| crystal | space group | system | functional | remark | result | experiment |
|---|---|---|---|---|---|---|
| ferroelectric LiNbO3 | R3c, #161 | +1.6% strain applied along the [0001] axis | DFT-PBEsol | - | lowest zone-center optical phonon frequency (negative if imaginary) 149.3 1/cm; ε_∞ (isotropic average) 5.430; polarization-averaged long-wavelength refractive index 2.330; birefringence Δn (n_e − n_o) -0.026 | unstrained LiNbO3 (R3c): electronic permittivity = 4.5 (single crystal, at 1060 nm, square of refractive index at 1.06 um), refractive index = 2.3 (single crystal, birefringent), size of the birefringence = 0.0919 (single crystal, at 600 nm) |
| tin selenide (SnSe2) | - | two-dimensional (2D) nanosheet, in-plane strain: +1.2%, biaxial | DFT-PBE | - | lowest zone-center optical phonon frequency (negative if imaginary) 103.2 1/cm | - |
| barium strontium zirconium telluride (BaSrZr2Te6) | P-6m2, #187 | - | DFT-PBE | - | lowest zone-center optical phonon frequency (negative if imaginary) -60.79 1/cm | - |
| lithium indium oxide (LiInO2) | I4_1/amd, #141 | biaxially strained by +2.4% in the (001) plane | DFT-PBEsol | - | lowest zone-center optical phonon frequency (negative if imaginary) 137.3 1/cm; ε_∞ (isotropic average) 4.529; polarization-averaged long-wavelength refractive index 2.128; birefringence Δn (n_e − n_o) -0.034 | - |
| In3AlSb2As2 | R3m, #160 | - | PET-MAD-S 1.6 (machine-learned potential) | - | lowest zone-center optical phonon frequency (negative if imaginary) 31.43 1/cm | - |
| cesium potassium magnesium sulfide (CsKMgS2) | P-4m2, #115 | - | DFT-PBEsol | - | lowest zone-center optical phonon frequency (negative if imaginary) 42.13 1/cm; ε_∞ (isotropic average) 4.236; polarization-averaged long-wavelength refractive index 2.058; birefringence Δn (n_e − n_o) 0.050 | - |
| Ga2TeS | P-6m2, #187 | biaxially strained by +1.5% in the (0001) plane | PBE+D3(BJ) | doubtful: differences from other cells or methods may come from unequal k-meshes, smearings or other settings | lowest zone-center optical phonon frequency (negative if imaginary) 22.41 1/cm | - |
| LiRh | P-6m2 | -3% biaxial strain in the (0001) plane, other dimensions held | SevenNet-l3i5 (machine-learned potential) | - | lowest zone-center optical phonon frequency (negative if imaginary) 109.8 1/cm | - |
| Hf2ZrNbO8 | P-42m | - | SevenNet-0 (machine-learned potential) | - | lowest zone-center optical phonon frequency (negative if imaginary) 42.83 1/cm | - |
| wurtzite AlN | P63mc | +1% uniaxial strain along [11-20] | MEAM (force field) | - | lowest zone-center optical phonon frequency (negative if imaginary) 196.7 1/cm | - |
| chalcopyrite ZnSnAs2 | I-42d | - | revPBE | - | lowest zone-center optical phonon frequency (negative if imaginary) 55.00 1/cm | - |
| LiH2N | I-4, #82 | - | PBE+D3(BJ) | - | lowest zone-center optical phonon frequency (negative if imaginary) 126.4 1/cm; ε_∞ (isotropic average) 2.789; polarization-averaged long-wavelength refractive index 1.670; birefringence Δn (n_e − n_o) 0.016 | - |
| Sn6TeS2Se3 | Cm, #8 | - | PET-OMAD-S (machine-learned potential) | - | lowest zone-center optical phonon frequency (negative if imaginary) 27.34 1/cm | - |
| rhombohedral BaTiO3 | - | -0.5% strain applied along the [0001] axis | DFT-PBE | - | lowest zone-center optical phonon frequency (negative if imaginary) 157.5 1/cm; ε_∞ (isotropic average) 5.558; polarization-averaged long-wavelength refractive index 2.358; birefringence Δn (n_e − n_o) -0.144 | unstrained BaTiO3 (P4mm): electronic permittivity = 5.76 (approximate, square of visible refractive index 2.4), refractive index = 2.365 (at 546 nm); unstrained BaTiO3 (tetragonal, P4mm): size of the birefringence = 0.055 (single crystal, at 589 nm, 298 K) |
| intermetallic Fe3Mn | R-3m, #166 | - | MACE-MPA-0 (machine-learned potential) | - | lowest zone-center optical phonon frequency (negative if imaginary) 103.3 1/cm | - |
| lithium oxide (Li2O) | Pn-3m, #224 | - | PBE+U | - | lowest zone-center optical phonon frequency (negative if imaginary) -27.31 1/cm | - |